First-principles data

Al(111) surface alloy with 25 at.% Pt in the outermost layer was studied in RPBE (remark: the added element's arrangement is assumed), where its work function Φ equals 3.97 eV.
(10-10) cleavage with Cr replacing Ta atoms at the fracture plane in TaN (P-6m2) (WC-type structure, 2.95 Cr per nm² or 1 per 4 primitive cells of the plane, neutral cell, cut between atomic planes 1.70 Å apart, with N outermost on one side and Ta on the other, with Cr on the relaxed surface after cleaving) was studied in r2SCAN (remark: r2SCAN probably overstates the clean faces' magnetism; the clean faces are a reconstruction, which may need heat to form), where its work function Φ (of the face with Cr, on the side cut with Ta outermost) equals 3.94 eV.
two layers of pseudomorphic Ag on Pt(111) was studied in PBEsol (remark: the added element's arrangement is assumed), where its work function Φ equals 4.76 eV.
Within RPBE on rescaled PBEsol geometries, the (335) surface of TiN (Fm-3m) (unreconstructed, vicinal to Ti-ended (111), second lowest-energy edge termination in PBEsol at midway chemical potentials, whose least coordinated atom is Ti with 3 neighbours, with 0.33 more N atoms per period than the crystal and its terraces would have) (remark: not checked against measurements) is found to have a work function Φ of 3.93 eV. When TiN (Fm-3m) is measured, the work function is 3.74 eV.
The (7 5 -1) facet of Rh (Fm-3m) (vicinal to (110), no surface reconstruction) was studied in LDA on rescaled PBEsol geometries (remark: not checked against measurements), where its work function Φ equals 4.98 eV.
Bi (10-11) (R-3m) (A7 structure, 18.7 Å slab, relaxed in the 1×1 cell, cut between atomic planes 2.01 Å apart) was studied in r2SCAN (remark: may depend on the slab's thickness), where its work function Φ equals 4.36 eV. Measurements on Bi (A7, R-3m) find a work function of 4.28 eV (thermionic).
Within r2SCAN+rVV10 on rescaled PBEsol geometries, W (734) (Im-3m) (vicinal to (211), no surface reconstruction) (remark: not checked against measurements) is found to have a work function Φ of 4.47 eV. As measured, W (Im-3m) has a work function of 4.52 eV (thermionic cathode).
Ni (701) (Fm-3m) (vicinal to (100), no surface reconstruction) was studied in LDA on rescaled PBEsol geometries (remark: not checked against measurements), where its work function Φ equals 5.17 eV. In experiments on Ni (Fm-3m), the work function is 5.15 eV (clean metal electrode).
Within r2SCAN+rVV10, graphene under 1.5% of biaxial tension is found to have a work function Φ of 4.40 eV.
(0001) cleavage with Ir replacing Co atoms at the fracture plane in Co (P6_3/mmc) (Ir at the cleaved surface after relaxation, Ir areal density 4.78 nm⁻², i.e. 1 per 4 in-plane primitive cells, uncharged cell, interlayer spacing 1.98 Å at the cut) was studied in PBEsol, where its work function Φ (of the face with Ir) equals 5.34 eV.
The (320) surface of WSi2 (C11b structure, unreconstructed, vicinal to (110)) was studied in r2SCAN+rVV10 on rescaled PBEsol geometries (remark: not checked against measurements), where its work function Φ equals 4.54 eV.